Computed values

At the MACE-MPA-0 (machine-learned potential) level, NaPuCO5 (P6_3/mmc) shows a lowest Γ-point phonon frequency excluding acoustic modes (imaginary reported as negative) of -83.36 cm^-1.
At the PET-OMAD-S (machine-learned potential) level, Ge3Se2Te (P2/m) shows a lowest Γ-point phonon frequency excluding acoustic modes (imaginary reported as negative) of -96.04 cm^-1.
According to SOGGA, Cd5ZnSe4Te2 (P3m1) has a lowest Γ-point phonon frequency excluding acoustic modes (imaginary reported as negative) of 15.57 cm^-1.
At the DFT (PBEsol) level, PdNi2Cd (P4/mmm) shows a lowest Γ-point phonon frequency excluding acoustic modes (imaginary reported as negative) of 120.5 cm^-1.
According to hybrid DFT (HSE06), Mn2Ru4SiGe (P4/mmm) has a lowest Γ-point phonon frequency excluding acoustic modes (imaginary reported as negative) of 138.2 cm^-1.
At the vdW-DF3-opt1 level, AgInSn (F-43m) shows a lowest Γ-point phonon frequency excluding acoustic modes (imaginary reported as negative) of 66.33 cm^-1.
At the DFT (PBEsol) level, La2HfSn2 (Immm) shows a lowest Γ-point phonon frequency excluding acoustic modes (imaginary reported as negative) of 64.31 cm^-1.
According to PET-OMAD-S (machine-learned potential), Li4B4TeSSe6 (P1) has a lowest Γ-point phonon frequency excluding acoustic modes (imaginary reported as negative) of 45.16 cm^-1.
According to DFT (PBEsol), Mn3Pt12Cu (P4/mmm) has a lowest Γ-point phonon frequency excluding acoustic modes (imaginary reported as negative) of 49.79 cm^-1.
At the optB88-vdW level, Pb2AlNbO6 (Fm-3m) shows a lowest Γ-point phonon frequency excluding acoustic modes (imaginary reported as negative) of 41.16 cm^-1.
According to PET-OMat-S (machine-learned potential), ScRh4In3 (Pmmm) has a lowest Γ-point phonon frequency excluding acoustic modes (imaginary reported as negative) of 81.30 cm^-1.
At the DFT (PBEsol) level, Zr3Pt2NiGe3 (P3m1) shows a lowest Γ-point phonon frequency excluding acoustic modes (imaginary reported as negative) of 70.79 cm^-1.